DFT results

formula, symmetry, theory, enthalpy of formation [eV per atom], experiment
CaIrO3-type alumina, -, r²SCAN, -3.02, "Al2O3 (phase not stated): formation enthalpy -1676 kJ/mol, or -3.474 eV/atom (298.15 K)"
Mg2In2Te5, "P-3m1, trigonal", r2SCAN+rVV10, -0.68, -